Within HSE06, LaPtO3 in Pbcm is found to have a theoretical band gap of 1.00 eV.
Within r2SCAN, the Sr-Ag-Ga compound Sr3Ag2Ga4 in C2/m is found to have a unscreened plasma energy of free electrons of 3.73 eV, a least unscreened plasma energy over polarisations of 2.75 eV, a lowest plasmon of 11.46 eV, a plasmonic quality −ε1/ε2 at 633 nm of 0.81, a sunlight absorbed by an opaque piece of 37 % and a daylight through a 10 nm film of 39 %.
the scandium nickel germanide Sc2Ni3Ge in R-3m was studied in r2SCAN, where its formation energy equals -0.63 eV per atom.
Within r2SCAN+rVV10, the sodium strontium lead chloride Na2SrPbCl6 in R3 is found to have a volume of 27.8 Å³ per atom.
Within r2SCAN+rVV10, the thallium scandium tin chloride TlScSnCl6 in P312 is found to have an electron mass (in the ab plane) of 12 m_e and an electron mass (along c) of 4.1 m_e.
Within r2SCAN, YSc4As5 in Immm is found to have a mean Bader charge (Y) of 1.79 e, a mean Bader charge (Sc) of 1.69 e and a mean Bader charge (As) of -1.71 e.
Within r2SCAN, AlTeS2 in R-3m (remark: elastically unstable) is found to have an elastic constant (C11) of 92.3 GPa, an elastic constant (C12) of 78.4 GPa, an elastic constant (C13) of 30.7 GPa, an elastic constant (C33) of 246 GPa, an elastic constant (C44) of 1.9 GPa and an elastic constant (C14) of 5.1 GPa.
the Ba-Mg compound Ba8Mg in I4/mmm was studied in r2SCAN, where its volume equals 60.9 Å³ per atom.
AcBi2O4At in P4/mmm was studied in r2SCAN shifted to the HSE06 gap + SOC, where its refractive index at 589 nm (across c) equals 2.76 and its refractive index at 589 nm (along c) equals 2.72.
the calcium gold nitride Ca3AuN in Pnma was studied in r2SCAN, where its nearest neighbours (Ca–N) equals 2.41 Å and its nearest neighbours (Ca–Au) equals 3.19 Å.
the Ca-Au-Ga-Al compound CaAuGaAl2 in I4mm was studied in r2SCAN, where its nearest neighbours (Au–Ga) equals 2.57 Å, its nearest neighbours (Au–Al) equals 2.59 Å and its nearest neighbours (Ca–Ga) equals 3.17 Å.
Within r2SCAN, the calcium magnesium gold nitride Ca2MgAuN in P4/mmm is found to have an interband ε2 (3 eV) of 7.1 and an interband ε2 (5 eV) of 3.9.
the rubidium yttrium uranium selenide Rb2Y2USe6 in C2/m was studied in r2SCAN+rVV10, where its field gradient Vzz (Rb) equals -4.53 ×10²¹ V/m², its field gradient's asymmetry (Rb) equals 0.05, its quadrupole coupling size (Rb) equals 14.6 MHz, its highest NQR line (Rb) equals 7.32 MHz, its field gradient Vzz (Y) equals 1.36 ×10²¹ V/m² and its field gradient's asymmetry (Y) equals 0.13.
the thallium scandium indium chloride TlScIn2Cl6 in R-3 was studied in r2SCAN+rVV10, where its field gradient Vzz (Tl) equals 7.51 ×10²¹ V/m², its field gradient's asymmetry (Tl) equals 0.00, its field gradient Vzz (Sc) equals -0.21 ×10²¹ V/m², its field gradient's asymmetry (Sc) equals 0.00, its quadrupole coupling size (Sc) equals 1.09 MHz and its highest NQR line (Sc) equals 0.234 MHz.
the Y-Sc-Zn compound YScZn4 in P6/mmm was studied in r2SCAN, where its reflectance (450 nm) equals 42 %, its reflectance (550 nm) equals 49 %, its reflectance (633 nm) equals 57 % and its reflectance (650 nm) equals 58 %.
Rb2LiGeBr5 in Cmc2_1 was studied in r2SCAN+rVV10, where its mean electron effective mass equals 0.72 electron masses.